Calculated properties

Crystal, Space group, System, Functional, Largest lasting moment of a d shell in the paramagnet [μB], Largest instantaneous moment of a d shell [μB], Mass enhancement of the quasiparticles
G-phase Al12Mn, -, -, PBEsol+DMFT, 0.209, 1.958, 1.090
Rh3W, "I4/mmm, no. 139", at 5 GPa, PBEsol+DMFT, 0.136, 1.277, 1.149